baddeleyite (ZrO₂), Mn-for-Zr substitution (MnZr), charge 0, spin 3/2, about C1 symmetry, nucleus: Zr with 7 O at 2.06 to 2.28 Å, 3.3 Å from the atom with the most spin / HSE06 (remark: not checked against measurements) / ⁹¹Zr quadrupole coupling constant CQ: -30.5 MHz / EFG asymmetry parameter η: 0.11